{"compound": "Ga3BiSeTe5", "space_group": "Cm", "method": "r2SCAN+rVV10", "lowest optical phonon at the zone centre (negative if imaginary) [cm⁻¹]": 13.09}
{"compound": "triclinic In₆Te₃Se₂S", "space_group": "P1", "method": "r2SCAN+D3(BJ)", "formation energy [eV per atom]": -0.53}